Computed values

single Co adatom on one layer of pseudomorphic Pd on Cu(111) / r2SCAN+rVV10 (remark: a lower site may have been missed; the adatom is metastable, as it's lower once it enters or rearranges the surface; the adatom is partly embedded, or the surface buckles under it; the added element's arrangement is assumed) / distance to the nearest Pd atom (at its lowest site): 2.46 Å / height above the clean surface's outermost atom (at its lowest site): 2.17 Å / Bader charge (at its lowest site): 0.48 e / magnitude of its Hirshfeld spin moment (at its lowest site): 2.54 μB
a-InZnO (In:Zn = 1:3), O atom (bonded to 2 In and 2 Zn; 3.40 Å from the defect) at an O vacancy holding two H (charge 0; as two H on metals; the missing O was bonded to 3 In and 1 Zn; nearest metals In at 1.7 Å, Zn at 2.3 Å, In at 2.4 Å, In at 2.7 Å and In at 3.6 Å) / r2SCAN (remark: not checked against measurements; a learned potential made the glass; with the core hole its sign may differ) / initial-state O 1s binding-energy shift (relative to its element's mean in the defect-free film): 0.16 eV / initial-state O 1s binding-energy shift (relative to the same atom without the defect): -0.01 eV
C in Fd-3m, vanadium (V, which isn't a vacancy) on C's site, charge 0, spin 1/2, about D2d symmetry, nucleus: C with 4 C at 1.53 to 1.55 Å, 4.37 Å from the atom with the most spin, mean of 8 alike / HSE06 / principal ¹³C hyperfine value (smallest in size): 0.47 MHz / principal ¹³C hyperfine value (middle in size): 0.52 MHz / principal ¹³C hyperfine value (largest in size): 1.18 MHz / core-polarization part of the isotropic ¹³C hyperfine coupling: 0.00 MHz
wurtzite aluminum nitride, zinc–carbon defect pair (ZnAl–CN), most stable configuration of each charge state / DD-r2SCAN (remark: not checked against measurements) / relaxation volume (charge -1, Fermi level at the valence band top): 7.6 Å³ / relaxation volume (charge -1, Fermi level at the conduction band bottom): 0.5 Å³ / slope of the formation energy with tensile biaxial strain in the (001) plane (charge -1, Fermi level at the valence band top): -325 meV/% / slope of the formation energy with tensile strain under uniaxial stress along [100] (charge -1, Fermi level at the valence band top): -116 meV/%
As dangling bond with one As, one Ga and one In back-bond near the Al2O3/As-terminated In0.5Ga0.5As(001) interface, 1.4 Å into the In0.5Ga0.5As from interface 2, the lower As-terminated (001) face of In0.5Ga0.5As against Al2O3, total charge 0, reaction: As-H → H in one of that atom's back bonds / HSE06 (remark: one path at one site in one model; the bonds that change differ from those named; not checked against measurements) / reverse barrier: 1.49 eV
luzonite AlAs4Ga3, potassium dopant on a gallium site (KGa), ordered phase of the alloy, optimal growth conditions for incorporation, chemical potentials of -1.08 eV (K) and -0.71 eV (Ga) relative to their elemental references / r2SCAN with HSE06 band edges (remark: not converged with the cell's size; not checked against measurements) / formation energy with Fermi level in mid gap: 3.50 eV
clean InN(11-20), reaction Ga(C2H5)3(g) → Ga(C2H5)2* + C2H5* (dissociative adsorption; Ga(C2H5)2 goes to the N atom and C2H5 to the In atom) at two bonded surface atoms (bare In and bare N), 1.40 nm² cell / r2SCAN+rVV10 / Bader charge of the reacting N atom at the transition state: -1.57 e / Bader charge of the reacting In atom at the transition state: 1.51 e / Bader charge of the reacting Ga atom at the transition state: 1.37 e / Bader charge of the reacting C atom at the transition state: -0.47 e
reaction 3 Al(CH3CH(CH2)CH3)3(g) + Ni(EtCp)2(g) → NiAl3(s) + 2 cyclo[C(CHCH3)CHCHCHCH](g) + 9 CH3C(CH2)CH3(g) + 11/2 H2(g) / optB88-vdW//rev-vdW-DF2 (remark: this method missed its lab check, putting depositions too far uphill) / electronic reaction energy: 6.33 eV / reaction free energy with each gas at 1 bar (200 °C): -3.96 eV / reaction free energy with each gas at 1 bar (300 °C): -5.78 eV / reaction free energy with each gas at 1 bar (400 °C): -7.60 eV
aqueous cleavage of the Si-As bond of SiH2(OH)-AsH2 (a cluster model of arsenic-doped silicon) by F⁻ with NH4⁺, 3 more waters included explicitly, 1 mol dm⁻³ etchant with its components already associated, proceeds associatively / ωB97M-V/SMD//B3LYP-D4 (remark: this method missed its lab check) / electronic energy of the product complex relative to the separated reactants: -93.7 kJ/mol
monoclinic zirconia in P2_1/c, scandium–germanium defect pair (ScZr–GeZr), charge 0, spin 1/2, about C1 symmetry, nucleus: Zr with 7 O at 2.04 to 2.33 Å, 2.17 Å from the atom with the most spin / r2SCAN on HSE06 geometries (remark: a lower, rearranged state exists; the isotropic part is numerically unsure by about 3 MHz; the isotropic part lacks core polarization; in a test radical the isotropic part was over 25% off the all-electron value) / isotropic ⁹¹Zr hyperfine coupling a: 11.1 MHz
an O vacancy in amorphous In-Sn-Zn oxide (In:Sn:Zn = 3:1:2) / HSE06 (relaxed in HSE06) (remark: a learned potential made the glass; probably too shallow; leaves out levels buried in the valence band; some of its traps are shallow in r2SCAN, and may ionise in a larger cell) / standard deviation over sites of the filled Kohn-Sham defect level (charge 0): 0.34 eV
antipolar orthorhombic (Pbca) ZrO2 co-doped with 6.25 cat.% Y and 3.12 cat.% W, zero pressure, one Zr29Y2WO64 SQS / r2SCAN (remark: not checked against measurements) / shortest edge of the pseudocubic cell: 5.058 Å / middle edge of the pseudocubic cell: 5.110 Å / longest edge of the pseudocubic cell: 5.276 Å